First-principles data

formula, symmetry, case, method, remark, magnetic moment per atom [μB per atom], experiment
EuVGe3, "P63/mmc, No. 194", -, PBE+U, -, 1.4, -
CoAl, C2/m, spins ferromagnetic, LDA (VWN), -, 0.0, -
manganese bismuth (MnBi), "P63/mmc, No. 194", -, PBE, -, 1.7, saturation moment per atom = 1.9 μB (NiAs type)
Ti3Mn3Sn2, "P-6m2, No. 187", +0.5% uniaxial strain along [0001], PBE, doubtful, 0.7, -
Fe4C, "Pm-3m, No. 221", on the lattice of Fe4N, LAK, -, 2.1, -
MgLa4Mn, "F-43m, No. 216", -, PBE, -, 0.2, -
Ti2NbVO8, "Pmmm, No. 47", "+2% biaxial strain in the (100) plane, other dimensions held", PBE, -, 0.1, -
MnNiP2S6, "C2, No. 5", -, r2SCAN+rVV10, -, 0.3, -
V3ReS8, "P-6m2, No. 187", at 1.5 GPa, rev-vdW-DF2, -, 0.1, -
MnCdTe2, "R3m, No. 160", at 2 GPa, LDA, not the ground state, 1.2, -
LaNi2, "Fd-3m, No. 227", on the lattice of ZrNi2, LDA, -, 0.0, -
Sr2HfRuO6, "C2/m, No. 12", +1.5% biaxial strain in the (001) plane, PBEsol, -, 0.2, -
Ba2TiCrO6, "P3m1, No. 156", -, PBE+U, -, 0.2, -
Ni5CoSn2, "Amm2, No. 38", at 5 GPa, LDA, -, 0.0, -
MnCoPdNi, Pmm2, +2% biaxial strain in the (010) plane, PBEsol, -, 1.6, -
W3ReSe8, P-6m2, at 1.5 GPa, rVV10, -, 0.0, -